Compound	Space group	System	Theory	Mean atomic volume [Å^3/atom]
LaF2I	R-3m	+1.5% biaxial strain in the (0001) plane	PET-OMAD-S+D3(BJ) (machine-learned potential)	21.0